First-principles data

r²SCAN ΔSCF on r²SCAN+rVV10 geometries gives a C atom (in C8H13Pt; bonded to H, 2 C and Pt; one of 2 alike) of reacted Pt(MeCp)Me3 (split into C8H13Pt (on Ga and N) and CH3 (on Ga)) on bare GaN(10-10) (coverage 1.01 per nm²) (remark: its lab check passed, but had no case like this; other products may be lower) a BE(C 1s) relative to E_vac of the surface prior to adsorption (single-line experimental calibration) of 289.71 eV.
CCSD(T)//ωB97X-D3(BJ) predicts that the homogeneous gas reaction in which TiF4 and TiCl4 swap ligands to yield TiClF3 and TiCl3F (remark: not checked against measurements) has a H(products) − H(reactants) at 298 K of 7.9 kJ mol⁻¹.
r²SCAN with HSE06 band edges predicts that an iron-on-boron substitution in Al7BN8 in #8 (an ordered alloy) (remark: a charge may not be stable; the carriers may be the host's own; this method missed its lab check) has a lower limit of the stable charge states of -2 e.
HISS gives a substitutional carbon atom complexed with a substitutional arsenic atom in Ge-I (net spin 1 μB at charge 0 and 0 μB at charge -1) (remark: the pair isn't bound at some charges; such values missed their lab check) an emission linewidth at 0 K for hole capture by the -1 charge state of 0.15 eV.
r²SCAN with HSE06 band edges predicts that Bi on Mg's site in MgAl2O4 spinel in Fd-3m (remark: such peaks were too low in GaN) has a peak emission energy E_em for electron capture at charge +2 (if radiative) of 4.64 eV.
transition-state theory on rev-vdW-DF2//r²SCAN+rVV10 gives the reaction O-Ga(NMe2)2* + H2O → O-Ga(NMe2)(OH)* + HNMe2 (co-reactant's ligand exchange; following O-H* + Ga(NMe2)3 → O-Ga(NMe2)2* + HNMe2; the grafted Ga is bonded to one O and one OH of the surface) on α-cristobalite SiO2(101) surface with 4.9 single silanol groups/nm² (1.63 nm² cell) (remark: r2SCAN+rVV10 missed its lab check on barriers; a barrierless path may exist; the products lie above the transition state) a log10 of the first-order rate constant in s⁻¹ for barrier crossing from the adsorbed state at 100 °C of 10.0, a log10 of the first-order rate constant in s⁻¹ for barrier crossing from the adsorbed state at 200 °C of 10.6, a log10 of the first-order rate constant in s⁻¹ for barrier crossing from the adsorbed state at 300 °C of 10.9 and a log10 of the first-order rate constant in s⁻¹ for barrier crossing from the adsorbed state at 400 °C of 11.2.
DD-PBE0 on HSE06 geometries predicts that a sulfur-on-oxygen substitution complexed with an iron-on-gallium substitution in monoclinic Ga2O3 (charge 0, spin 5/2, on the O site with 3 Ga at a mean 1.91 Å and the Ga site with 6 O at a mean 2.00 Å, about C1 symmetry, nucleus: O with 3 Ga at 1.86 to 2.10 Å and 1 Fe at 2.01 Å, 2.01 Å from the atom with the most spin) has a ¹⁷O hyperfine coupling (A_xx + A_yy + A_zz)/3 of -9.26 MHz, an anisotropic ¹⁷O hyperfine coupling constant b (A∥ = a + 2b) of -2.61 MHz, a C_Q(¹⁷O) of -2.59 MHz and a local spin population from Voronoi analysis of 0.093 electrons.
ωB97M-V//ωB97X-D3(BJ) gives gaseous Ni(OH)(hfac) (name: (hexafluoroacetylacetonato)(hydroxo)nickel) (remark: a ground state's spin is unsure; spin-contaminated) a ΔE_relax (cation, neutral geometry → cation geometry) of -0.40 eV.
r2SCAN predicts that substitutional Ti on the Ir site at the Σ3 (112)[1-10] symmetric tilt grain boundary of CsCl-type IrAl (substituting on the most open Ir site, one solute atom per 0.88 nm²) (remark: not checked against measurements) has an E_seg relative to a substitutional site in bulk IrAl (negative if bound) of -0.36 eV.
ωB97M-V/SMD//B3LYP-D4 gives the transition state in the aqueous cleavage of the Si-Si bond of SiH-Si at a corner of a ten-atom cage cut from silicon and capped with H, as on a (111) face (a cluster model of silicon) by HF with H3O⁺ (3 further explicit waters, etchant at 1 mol/L, its parts already together, direct path with no adduct; at this point: Si-F forms, Si-Si breaks and 3 H transfers) a Wiberg index of the scissile Si–Si bond to the leaving group of 0.12, a central Si atomic charge (IAO) of 0.67 e, an IAO charge q(Si) of the leaving atom of -0.24 e and a Si-F Wiberg bond order (forming bond) of 0.53.
r²SCAN+rVV10 with PBEsol's Born charges and ε∞ gives perovskite SrZrO3 with 1 Y for Zr and 1 Ta for Zr in 8 formula units (lowest arrangement found, stress-free, space group P-1, pseudocubic axes a ≤ b ≤ c, single domain at 0 K and fixed strain) (remark: this method missed its lab check) a smallest principal component of the static permittivity tensor of 31.7, a principal static dielectric constant ε_2 (ε_1 ≤ ε_2 ≤ ε_3) of 41.4 and a largest principal static dielectric constant of 45.2.
HISS predicts that a nitrogen antisite on the oxygen site in sinoite (Si2N2O) (net spin 1 μB at charge 0 and 0 μB at charge -1) has a configuration coordinate displacement ΔQ for the 0/-1 transition of 1.42 amu^½ Å and a ΔR_max between charge states 0 and -1 of 0.22 Å.